First-principles data

When YScCTe (space group P-6m2, no. 187) is calculated with r2SCAN, the V/N is 20 Å³/atom.

We ran r2SCAN+rVV10 on LaAt2Br (space group Cmcm, no. 63) and found that its V/N is 39 Å³/atom.

When Gd4Se3S4 (space group C2/m, no. 12) is calculated with r2SCAN+rVV10, the V/N is 26 Å³/atom.

When ScPt2 (space group I41/amd, no. 141) is calculated with r2SCAN, the V/N is 16 Å³/atom.

When KTl2PbCl5 (space group Cmc21, no. 36) is calculated with r2SCAN+rVV10, the V/N is 32 Å³/atom.

When NiPu2O8 (space group C2/m, no. 12) is calculated with r2SCAN+U, the V/N is 12 Å³/atom.

We ran r2SCAN on YCoIr (space group Imma, no. 74) and found that its V/N is 17 Å³/atom.

We ran r2SCAN+rVV10 on C11H15NO (space group P-1, no. 2) and found that its V/N is 8 Å³/atom.

We ran r2SCAN+rVV10 on Mo2Te3Se (space group P3m1, no. 156) and found that its V/N is 24 Å³/atom.

We ran r2SCAN on TaCoRhPd (space group Pmmm, no. 47) and found that its V/N is 14 Å³/atom.

When Y2CuGe4 (space group Amm2) is calculated with r2SCAN, the V/N is 20 Å³/atom.

When Ag4MnTe4 (space group I-42m, no. 121) is calculated with r2SCAN+rVV10, the V/N is 28 Å³/atom.